GaAs, zinc dopant on a gallium site (Zn_Ga), net charge -1 e / HSE06 / distance from Zn to As (the 4 nearest As): 2.45 Å / stretching force constant between Zn and As (the 4 nearest As): 4.9 eV/Å²